{"formula": "L12 Pd3Pt", "sg": "Pm-3m", "xc": "GGA-PBEsol", "volume [Å³/atom]": 14.7}
{"formula": "Si2C", "sg": "C2221, No. 20", "xc": "GGA-PBE", "volume [Å³/atom]": 12.4}